Task: estimate the DD-PBE0 result for the point defect Sr_V in ilmenite-type VCuO3 [R-3, No. 148] (1 in 8).
Answer: theoretical widest gap near the Fermi level 0.480 eV, theoretical gap between filled and empty levels 0.162 eV, net spin moment of the cell 3 μB and largest spin moment on one atom 0.410 μB

Q: What does r²SCAN give for the point defect S_O (3-fold site) in Ni5O8 [R-3m, No. 166] (1 in 16)?
A: The density of states within about 0.4 eV of the Fermi level is 0.351 states/eV per atom, the spin polarisation near the Fermi level is 7.59 %, the net spin moment of the cell is 7.541 μB and the largest spin moment on one atom is 1.685 μB.

Task: estimate the PET-OMAD-S (machine-learned potential) result for the (10-10) face of GaZr3Hf3Sb2 [P-62m, No. 189] (6.5 Å film).
Answer: surface energy 1.59 J/m²

Task: estimate the r2SCAN+SOC result for the point defect Zr_Sc in Ga2Sc2La [I4/mmm, No. 139] (1 in 10) (remark: doubtful: it includes the strain energy of another functional's geometry).
Answer: substitution energy 0.35 eV

Task: estimate the LDA result for the (11-20) surface of K6O2Se [P-31m] (6.9 Å film).
Answer: theoretical band gap 1.17 eV

Q: What does HSE give for the point defect P_N (site 2 of 3) in Ti8N4O [P-4m2, No. 115] (1 in 8)?
A: The substitution energy is 3.56 eV.

Task: estimate the BEEF-vdW result for the (110) face of AgNiPt4 [P4/mmm, No. 123] (3.9 Å film).
Answer: work function 5.62 eV

Task: estimate the r²SCAN result for the (101) surface of CsRu2As2 [I4/mmm] (3.9 Å film).
Answer: theoretical band gap 0.00 eV